Simulation summary

DFT (PBEsol) gives trigonal NaCuTiF6 (P312, No. 149) (remark: doubtful: two programs disagree under PBEsol) an imaginary refractive index (193 nm) of 0.786.
DFT (r2SCAN) predicts that monoclinic ZrTi3O8 (Pm, No. 6) (remark: doubtful: two programs disagree under PBEsol) has an imaginary refractive index (193 nm) of 1.083.